InHf₂N (space group R3̄m)
functional: r2SCAN meta-GGA
phonon-limited basal-plane resistivity at room temperature: 22.46 micro-ohm cm
phonon contribution to the c-axis resistivity at room temperature: 27.13 micro-ohm cm
electron-phonon coupling constant λ: 0.415
electronic MFP λe (T = 300 K): 7.675 nm

LaB₂C₂ (space group I4/mcm)
functional: r2SCAN meta-GGA
phonon-limited basal-plane resistivity at room temperature: 11.83 micro-ohm cm
phonon contribution to the c-axis resistivity at room temperature: 21.87 micro-ohm cm
electron-phonon coupling constant λ: 0.323
electronic MFP λe (T = 300 K): 13.73 nm

ZnCa₂Sr (space group P4mm)
functional: DFT (PBEsol)
remark: doubtful
phonon-limited basal-plane resistivity at room temperature: 30.36 micro-ohm cm
electron-phonon coupling constant λ: 0.258

Sn₂Ru₂LaSc (space group P4mm)
functional: r2SCAN meta-GGA
phonon-limited basal-plane resistivity at room temperature: 45.32 micro-ohm cm
phonon contribution to the c-axis resistivity at room temperature: 83.50 micro-ohm cm
electron-phonon coupling constant λ: 0.339
electronic MFP λe (T = 300 K): 4.648 nm

NbZr₂Si₂ (space group P4/mbm)
functional: r2SCAN meta-GGA
phonon-limited basal-plane resistivity at room temperature: 13.89 micro-ohm cm
phonon contribution to the c-axis resistivity at room temperature: 15.48 micro-ohm cm
electron-phonon coupling constant λ: 0.172
electronic MFP λe (T = 300 K): 14.02 nm

TiIr2In (space group I4/mmm), on the lattice of HfIr2In
functional: DFT (PBEsol)
phonon-limited basal-plane resistivity at room temperature: 56.42 micro-ohm cm
phonon contribution to the c-axis resistivity at room temperature: 6.905 micro-ohm cm
electron-phonon coupling constant λ: 0.267
electronic MFP λe (T = 300 K): 11.38 nm

Al₃RhSc₃Si₂ (space group P6̄2m)
functional: r2SCAN meta-GGA
phonon-limited basal-plane resistivity at room temperature: 39.89 micro-ohm cm
phonon contribution to the c-axis resistivity at room temperature: 43.37 micro-ohm cm
electron-phonon coupling constant λ: 0.291
electronic MFP λe (T = 300 K): 8.345 nm

Sr2GaO4 (space group I4/mmm)
functional: DFT (PBEsol)
remark: doubtful
phonon-limited basal-plane resistivity at room temperature: 186.0 micro-ohm cm
phonon contribution to the c-axis resistivity at room temperature: 245.4 micro-ohm cm
electron-phonon coupling constant λ: 0.724
electronic MFP λe (T = 300 K): 1.815 nm

MgCu₅ (space group R32)
functional: DFT (PBEsol)
phonon-limited basal-plane resistivity at room temperature: 4.283 micro-ohm cm
phonon contribution to the c-axis resistivity at room temperature: 3.932 micro-ohm cm
electron-phonon coupling constant λ: 0.201
electronic MFP λe (T = 300 K): 21.73 nm

Pd₃NbMg₂ (space group P4/mmm)
functional: r2SCAN meta-GGA
phonon-limited basal-plane resistivity at room temperature: 16.23 micro-ohm cm
phonon contribution to the c-axis resistivity at room temperature: 12.98 micro-ohm cm
electronic MFP λe (T = 300 K): 11.32 nm

Cu₂YP₂ (space group P3̄m1)
functional: r2SCAN meta-GGA
phonon-limited basal-plane resistivity at room temperature: 14.11 micro-ohm cm
phonon contribution to the c-axis resistivity at room temperature: 15.79 micro-ohm cm
electron-phonon coupling constant λ: 0.296
electronic MFP λe (T = 300 K): 9.724 nm

SnCuNi₂ (space group I4/mmm)
functional: r2SCAN meta-GGA
phonon-limited basal-plane resistivity at room temperature: 9.145 micro-ohm cm
phonon contribution to the c-axis resistivity at room temperature: 6.058 micro-ohm cm
electron-phonon coupling constant λ: 0.274
electronic MFP λe (T = 300 K): 12.19 nm